Simulation summary

SnCa₂Te₃ (Immm), -1% [010] uniaxial strain; DFT (r2SCAN); volume: 32 A^3/atom